interstitial Ag in amorphous Mo2C, starting positions at the largest voids, after relaxation, mean over sites by r2SCAN (remark: this method missed its lab check; a learned potential made the glass; other atoms move most in some hops; single hops understate the barrier to diffusion) → lowest hopping barrier (single jump) 2.13 eV, solution energy at the easiest hop's saddle against bulk Ag 4.73 eV
a Si vacancy near the interface of Si4O5N2 on Si(001), 3.4 Å into the Si from interface 1, at a site bonded to 4 Si by TASK (remark: one site in one model; a nearby site is lower; a lower state of another sort isn't counted; a broken-symmetry spin state; the same calculation in HSE06 missed its lab check) → effective Hubbard correlation energy U of the defect at charge +1 0.23 eV, effective Hubbard correlation energy U of the defect at charge 0 0.73 eV
amorphous In-Ga oxide (In:Ga = 1:2), O atom (bonded to 2 In and 1 Ga at 1.87 to 2.15 Å), defect-free, quenched sample 8 by LAK on r2SCAN geometries (remark: such values missed their lab check; a learned potential made the glass) → ¹⁷O QCC (C_Q) 4.78 MHz
Al(CH3)2Cl* dissociating to Al(CH3)2* + Cl* on Al/Ni-terminated NiAl(110) at 1.2 iPr-dad/nm², 1.64 nm² cell, iPr-dad: 1,4-diisopropyl-1,4-diazabutadiene by harmonic transition-state theory on rev-vdW-DF2 (remark: this method missed its lab check on clean surfaces' barriers; the saddle has no imaginary mode on a rigid slab; may be too fast, as any rise to the separated fragments isn't counted) → log10(k_f/s⁻¹) at 200 °C 11.2, log10(k_f/s⁻¹) at 300 °C 11.5, log10(k_f/s⁻¹) at 400 °C 11.8, log10 of the probability of reaction per impinging gas molecule at 300 °C, provided the layer does not block it 0.0
SiO2(101) (α-cristobalite, 4.9 single silanols/nm²), reaction O-Sn(NMe2)3* + H2S → O-Sn(NMe2)2(SH)* + HNMe2 (co-reactant's ligand exchange; following O-H* + Sn(NMe2)4 → O-Sn(NMe2)3* + HNMe2; the grafted Sn is bonded to one O of the surface), 1.63 nm² surface cell by HSE06-D3(BJ)//r2SCAN+rVV10 (remark: r2SCAN+rVV10 missed its lab check on barriers) → energy barrier from an intermediate 0.16 eV, relative energy of the TS (separated reactants = 0) -0.43 eV, activation barrier for the reverse reaction, starting from the adsorbed products 0.31 eV, overall energy barrier including desorption (largest rise from any state to a subsequent one) 0.16 eV
substitutional F at a non-bridging O site bonded to one Si, near the interface of amorphous SiO2 on single-layer MoS2, within non-crystalline SiO2, 3.4 Å from interface no. 2 by r2SCAN+rVV10 (remark: one site in one model; not checked against measurements) → passivation reaction energy (negative if exothermic) exchanging atoms with F2 molecules and O2 molecules (Fermi level at mid-gap of monolayer MoS2) -3.54 eV
monoclinic Al7BN8 (Cm), Ce(Al) defect, ordered-alloy cell, site 4b, N coordination number 4, mean interatomic distance to these N atoms 1.90 Å by DD-RSH-CAM → nearest-neighbour Ce–N distance, charge state -1 2.25 Å, displacement of Ce from the lattice site in charge state -1 0.28 Å, nearest-neighbour Ce–N distance, charge state -2 2.26 Å, displacement of Ce from the lattice site in charge state -2 0.29 Å
gas-phase reaction HfCpCl3 → HfCl3 + Cp by a collision-limit estimate on PBE0-D3(BJ) with Lindemann falloff (remark: not checked against measurements) → decadic logarithm of the maximum rate coefficient in s⁻¹ at 300 °C in 100 Pa of N2 -19.4
amorphous In-Ga-Zn oxide (In:Ga:Zn = 2:1:3), In atom (with a share of the trapped electrons; neighbours O at 2.05, 2.18, 2.50 and 2.50 Å; nearest metal In at 2.72 Å; 1.36 Å from the defect) at an O vacancy holding one H (charge -1; as H on metal; the missing O was bonded to 2 In and 2 Zn; nearest metals In at 1.4 Å, In at 2.3 Å, Zn at 2.4 Å, Zn at 3.1 Å and Zn at 3.1 Å) by r2SCAN (remark: such values missed their lab check, which had only other elements; a learned potential made the glass; it may ionize in a larger cell; metals trap two of the electrons, and in HSE06 such forms are almost never as stable as charge +1) → quadrupole coupling constant C_Q of ¹¹⁵In -406 MHz, asymmetry η_Q of the quadrupole coupling tensor 0.88
H/Au(100) with 23.8 H atoms nm⁻² adsorbed on the originally clean surface, removal of one surface atom as AuH(g), surface unit cell of 1.34 nm² by RPBE//r2SCAN+rVV10 (remark: not checked against measurements; a rebuilt layer, which a real surface needn't reach; an upper bound) → removal energy at the easiest site found, with any ligands taken from the surface 1.03 eV
CO/ZrSi2(021) (c < a < b setting, Si-terminated) by r2SCAN+rVV10//rev-vdW-DF2 (remark: the same calculation in rev-vdW-DF2 missed its lab check) → adsorption energy E_ads (negative = bound) -1.13 eV, formation energy (gas-phase references: CH4, H2O, H2) 1.94 eV
hydroxylated m-HfO2(-111) with 2.3 terminal and 2.3 bridging OH groups per nm², band of the C-H stretch of CH2 bonded to C and Ga (mixed with the C-H stretch of CH3 bonded to C; the higher in wavenumber of 2 such; one mode per cell) at the reacting site after the step O-H* + GaEt3 → O-GaEt2* + C2H6, 1.3 nm² supercell by r2SCAN+rVV10 (remark: the product may have lower forms) → mean bond distance of the stretching bonds 1.097 Å, Cartesian interatomic force constant along the bond 29.3 eV/Å², relative weight of the specified vibration in the band 56 %
non-crystalline Y2Si2O7, reaction Si-O + NH3 → Si-NH2 + H-O of one molecule with one Si-O bond, at one 1.61 Å bond of the attacked SiO4 unit, selected for low transition-state energy, the leaving O bound to 1 Si and 2 Y at 120° and 130° from the bond by PBE0-D3(BJ) on r2SCAN+rVV10 geometries (remark: a learned potential made the glass) → calculated E_g(Γ) before the molecule arrives 6.71 eV, calculated HOMO–LUMO gap of the reactant-complex cell at Γ 6.74 eV
HfSSe (S-Hf-Se from the top) on HfSe2 halfway between AbC AcB and AbC BaC stacking, atomic planes listed from the bottom, A/B/C for anions, layers strained to share one in-plane unit cell by rev-vdW-DF2 (remark: not checked against measurements; sensitive to the choice of valence shells) → stacking energy with respect to AbC AcB 14.41 meV per unit cell, distance from the top atomic plane of the lower layer to the bottom atomic plane of the upper layer 3.200 Å
MgZnSe2 (P-4m2), interstitial Pt, an ordered alloy by r2SCAN+rVV10 → Bader charge of the Pt atom in charge state +2 -0.14 e, Bader charge of the Pt atom in charge state +1 -0.31 e, Bader charge of the Pt atom in charge state 0 -0.64 e
the reaction Al(CH3)BrCl* → AlBrCl* + CH3* on Al-terminated D023-ZrAl3(110) by r2SCAN+rVV10//rev-vdW-DF2 (remark: this method puts whole depositions too far uphill) → ΔE_r (each adsorbed species calculated separately) 0.37 eV
diamond cubic elemental silicon, Pt(Si)-Te(Si) complex, spin-polarized, total moment 0 μB at charge state +2 and 1 μB at charge state +1 by r2SCAN (remark: such energies were too low in their lab check) → vertical photoluminescence energy for electron capture at charge +2 0.60 eV, E_opt (vertical), hole photoionization to the valence band from charge +2 0.17 eV
gaseous SnF4(NMe3), name: tetrafluoro(trimethylamine)tin by G0W0@ωB97X-D3(BJ)//ωB97X-D3(BJ) → ionization energy of occupied level 1, counted from the highest, degenerate levels grouped 12.0 eV
Si0.5Ge0.5(100)-p(2×2) buckled dimers + 4.9 Cl/nm² (adsorbed on the bare surface), reaction Cl(g) → Cl(surface), surface unit cell of 1.23 nm² by HSE06//r2SCAN+rVV10 (remark: r2SCAN+rVV10 missed its lab check on metals; one random arrangement of the alloy) → avg. reaction energy, zero to current coverage -3.66 eV
amorphous Ga-Zn oxide (Ga:Zn = 2:1), O atom (neighbours Ga at 1.84 Å (which has 4 O), Ga at 1.94 Å (4 O), Zn at 2.08 Å (4 O); 2.67 Å from the defect) at an O vacancy holding two H (charge +1; as H2; the missing O was bonded to 2 Ga and 2 Zn; nearest metals Ga at 2.2 Å, Ga at 2.3 Å, Zn at 2.3 Å, Zn at 2.4 Å and Zn at 3.4 Å) by LAK on r2SCAN geometries (remark: not checked against measurements; a learned potential made the glass; this form is never the stable one in HSE06) → oxygen-17 isotropic hyperfine coupling (HFC) -70.2 MHz, ¹⁷O hyperfine tensor eigenvalue closest to zero -62.1 MHz, intermediate-magnitude principal component of the oxygen-17 hyperfine interaction -62.3 MHz, ¹⁷O hyperfine principal value (largest in magnitude) -86.2 MHz
3C-SiC (F-43m), P on Si's site next to a vacancy of Si, 3C polytype, charge 0, spin 3/2, about Cs symmetry by PBEsol on HSE06 geometries (remark: such values missed their lab check; not corrected for spin contamination; values under 150 MHz may be the supercell's) → spin-spin dipolar zero-field splitting parameter D 366 MHz, absolute value of the rhombic ZFS parameter E (spin-spin part) 4 MHz
hexagonal dipalladium silicide (Pd2Si) (P-62m), potassium diffusion via vacancies, substitutional on the Pd site, paired with a Pd vacancy, chemical potentials limited by the elemental phases or spontaneous vacancy formation, competing compounds neglected by PBEsol on r2SCAN geometries (remark: the same calculation in r2SCAN missed its lab check; diffusion in real samples may be far faster) → E_a for diffusion, equilibrium c_v, Pd-rich 2.56 eV, E_a for diffusion, equilibrium c_v, Si-rich 1.42 eV
amorphous In-Ga-Zn-O (In:Ga:Zn = 1:4:1), Zn atom (bonded to 4 O; 2.77 Å from the defect) at an O vacancy with one H 2.5 Å away (charge +1; as H on metal; the missing O was bonded to 3 Ga; the metals nearest to the vacant site are Ga at 1.8 Å, Ga at 2.2 Å, Ga at 2.3 Å, Zn at 2.8 Å and Ga at 3.1 Å) by HSE06 on r2SCAN geometries (remark: such values missed their lab check; a learned potential made the glass) → zinc-67 quadrupolar coupling C_Q 26.7 MHz
bilayer of α-In2Se3-type Al2Se3 (fourfold side down) in AbBcA BcCaB stacking, stacking listed bottom to top, anions in uppercase by rev-vdW-DF2 with spin-orbit coupling (remark: not checked against measurements; rough, as the gap is nearly or fully closed) → absolute Γ-point VBM position (referenced to the vacuum above) -6.569 eV, share of the VBM partial charge density in layer 1 from the bottom 0.00 %, share of the VBM partial charge density in layer 2 from the bottom 100 %, M-valley conduction band edge E_c relative to the vacuum level on the upper side -6.506 eV, CBM weight on layer 1 from the bottom 98 %, CBM weight on layer 2 from the bottom 2 %
w-aluminium nitride, C(N)-C(N) complex, charge +3, spin 1/2, about Cs symmetry, nucleus: N with 4 Al at 1.85 to 1.90 Å, 3.33 Å from the atom with the most spin by r2SCAN on HSE06 geometries (remark: in a test radical the isotropic part was over 25% off the all-electron value) → isotropic ¹⁴N hfcc 5.35 MHz, ¹⁴N anisotropic hyperfine constant b (A∥ = a + 2b) 1.43 MHz
the aqueous oxidation of the Si-Si bond of SiF3-Si(SiH3)2GeH3 (a cluster model of SiGe) by HO2⁻, 3 further explicit waters, etchant at 1 mol/L, multistep oxidation by LC-ωPBE-D3(BJ)/SMD//B3LYP-D4 (remark: this method missed its lab check) → complexation free energy at 25 °C (reactant complex minus separated reactants) 18.7 kJ mol⁻¹, G_rel of the intermediate (adduct, 25 °C, separated reactants as reference) -52.0 kJ mol⁻¹, Gibbs energy at 25 °C of the second activated complex (formation of Si–O, scission of Si–Si and O–O, transfer of hydrogen) taking the separated reactants as zero 5.5 kJ mol⁻¹, ΔG_PC relative to isolated reactants (T = 25 °C) -567.1 kJ mol⁻¹
Pca2₁ ZrO2 with Sc on 6.25% and W on 3.12% of the cation sites, σ = 0, single SQS configuration, Zr29Sc2WO64 by PBEsol (remark: not checked against measurements) → ε_∞ (mean) 5.57
polar orthorhombic (Pca21) ZrO2 with Lu on 6.25% of the cation sites and compensating vacancies on 1.56% of the O sites, clamped to the polar phase's (111) plane at -2% biaxial strain, in its own lowest orientation, one quasi-random Zr30Lu2O63 cell by r2SCAN+rVV10 → V per cation 33.42 Å3, mean in-plane stress (tensile positive) -7.6 GPa
Mo(110)-(2×1) with 0.5 ML of O in threefold hollow sites, C atom (in C13H17HfO; bonded to 3 H and C; 4.8 Å above the adsorbate-free surface's top heavy atom) of reacted Hf(MeCp)2Me(OMe) (split into C13H17HfO (on Mo and O) and CH3 (on Mo)), coverage 0.55 × 10¹⁴ cm⁻² by r2SCAN on r2SCAN+rVV10 geometries (remark: other products may be lower; the hole is probably overscreened in this small cell; a charge-transfer final state, so the main line may lie higher) → net Bader charge of the core-ionized carbon atom, core-hole charge included -1.10 e, change in adsorbate Bader electron population from the ground state to the core-hole state (overestimates electron transfer) 0.50
uncovered (10-10) surface of hexagonal wurtzite-type ZnO, ordered monolayer of the carboxylic acid C11H5F17O2 (R-COOH → RCOO* + H*, R = 1H,1H,2H,2H-perfluorodecyl, H* on a surface anion), packing density 2.98 molecules/nm², 1 per supercell by rev-vdW-DF2 → number of gauche defects in the chains 0 per cell, average number of bonds anchoring the adsorbate to the surface 2 per molecule, average O–Zn bond length (molecule–surface) 2.01 Å
bixbyite yttrium(III) oxide, Ti(Y) defect, Y site surrounded by 6 O atoms averaging 2.28 Å away, m_tot(q = +2) = 1 μB, m_tot(q = +1) = 0 μB, q = +1 not in its ground-state configuration by HISS → configuration-coordinate difference ΔQ between the q = +2 and q = +1 equilibrium geometries 3.82 amu^½ Å, largest shift in atomic position between the relaxed +2 and +1 charge states 0.51 Å
cubic platinum dialuminide (PtAl2) (Fm-3m), C(i) defect, another low-energy site, C takes the site of one Pt and kicks it out, C with 6 Al neighbors and 0.60 Å from the nearest ideal Pt site, host Pt off-lattice by r2SCAN (remark: not checked against measurements; the lowest interstitial has a host atom off its site, which may take a high barrier to reach) → relative energy above the r2SCAN lowest-energy site, where C has 5 Al nearest neighbors and host Pt atoms are relaxed off their lattice sites, no ZPE 0.01 eV